DFT (r2SCAN) predicts that TaCoZn2 in Fm-3m has a share of sunlight that a flat surface absorbs of 44 %, a transmittance of daylight through a film 200 nm thick of 0.00 %, a plasmonic quality −ε1/ε2 at 555 nm of 0.00 and a reflectance at 555 nm of 51 %.
DFT (r2SCAN) gives SrLaFeMoO6 in P2_1 (wavelength: 633, thickness: 10) a share of sunlight that a flat surface absorbs of 75 %, a transmittance of daylight through a film 10 nm thick of 93 %, a width of the hyperbolic range of photon energy of 0.00 eV, a contrast of the reflectance between polarisations at 633 nm of 3 points, a mean absorption of a small sphere in water from 400 to 700 nm of 2.5 μm² per μm³ and a mean absorption of a small sphere in water from 700 to 1350 nm of 17.5 μm² per μm³.
DFT (r2SCAN) predicts that Ti3V2O6 in C2/m (wavelength: 633, thickness: 10) has a share of sunlight that a flat surface absorbs of 59 %, a transmittance of daylight through a film 10 nm thick of 33 %, a width of the hyperbolic range of photon energy of 0.00 eV, a contrast of the reflectance between polarisations at 633 nm of 13 points, a mean absorption of a small sphere in water from 400 to 700 nm of 20.2 μm² per μm³ and a mean absorption of a small sphere in water from 700 to 1350 nm of 4.3 μm² per μm³.
DFT (r2SCAN) gives Ga2VO4 in Imma (wavelength: 633, thickness: 10) a share of sunlight that a flat surface absorbs of 87 %, a transmittance of daylight through a film 10 nm thick of 87 %, a width of the hyperbolic range of photon energy of 0.00 eV, a contrast of the reflectance between polarisations at 633 nm of 3 points, a mean absorption of a small sphere in water from 400 to 700 nm of 4.2 μm² per μm³ and a mean absorption of a small sphere in water from 700 to 1350 nm of 3.6 μm² per μm³.
DFT (r2SCAN) gives Fe3O2(O2)3 in R-3m a share of sunlight that a flat surface absorbs of 69 %, a transmittance of daylight through a film 10 nm thick of 55 %, a plasmonic quality −ε1/ε2 at 633 nm of 0.00, a reflectance at 633 nm of 32 %, a mean ε2 of the transitions between bands from 800 to 2500 nm of 8.6 and a mean absorption of a small sphere in water from 700 to 1350 nm of 8.1 μm² per μm³.
DFT (r2SCAN) predicts that MnPtGa in F-43m has a share of sunlight that a flat surface absorbs of 39 %, a transmittance of daylight through a film 10 nm thick of 29 %, a plasmonic quality −ε1/ε2 at 633 nm of 0.13 and a reflectance at 633 nm of 53 %.
DFT (r2SCAN) predicts that Bi2GaO5 in Cmc2_1 (wavelength: 555, thickness: 200) has a share of sunlight that a flat surface absorbs of 81 %, a transmittance of daylight through a film 200 nm thick of 14 %, a width of the hyperbolic range of photon energy of 0.30 eV and a contrast of the reflectance between polarisations at 555 nm of 3 points.
DFT (r2SCAN) gives CaMgCoH6 in P4/nmm a share of sunlight that a flat surface absorbs of 69 %, a transmittance of daylight through a film 200 nm thick of 3 %, a plasmonic quality −ε1/ε2 at 555 nm of 0.00 and a reflectance at 555 nm of 15 %.
DFT (r2SCAN) gives Mg2TiH6 in P-3m1 a share of sunlight that a flat surface absorbs of 68 %, a transmittance of daylight through a film 200 nm thick of 1 %, a plasmonic quality −ε1/ε2 at 555 nm of 0.00 and a reflectance at 555 nm of 27 %.
r2SCAN+rVV10 gives TiSBr in Pmmn a share of sunlight that a flat surface absorbs of 67 %, a transmittance of daylight through a film 10 nm thick of 63 %, a plasmonic quality −ε1/ε2 at 633 nm of 0.00 and a reflectance at 633 nm of 20 %.
DFT (r2SCAN) gives β-USi2 in P6/mmm a share of sunlight that a flat surface absorbs of 40 %, a transmittance of daylight through a film 10 nm thick of 23 %, a plasmonic quality −ε1/ε2 at 633 nm of 0.11 and a reflectance at 633 nm of 57 %.
DFT (r2SCAN) gives Sc17Ti18N36 in C2/m a share of sunlight that a flat surface absorbs of 49 %, a transmittance of daylight through a film 10 nm thick of 71 %, a reflectance at 633 nm of 10 %, a contrast of the reflectance between polarisations at 633 nm of 2 points, a mean ε2 of the transitions between bands from 800 to 2500 nm of 10.3 and a mean absorption of a small sphere in water from 700 to 1350 nm of 24.2 μm² per μm³.
r2SCAN+D4 predicts that TiSe2 in R-3m (wavelength: 700, thickness: 10) has a share of sunlight that a flat surface absorbs of 60 %, a transmittance of daylight through a film 10 nm thick of 62 %, a width of the hyperbolic range of photon energy of 0.00 eV and a contrast of the reflectance between polarisations at 700 nm of 36 points.